First-principles data

* Al5In3Ga4Te2Se10, nanosheet: hybrid DFT (HSE06) (remark: doubtful: it includes the strain energy of another functional's geometry) ΔE_mix vs. isostructural 2D In4Ga2TeSe5 and 2D Al4Ga2TeSe5 0.678 meV/atom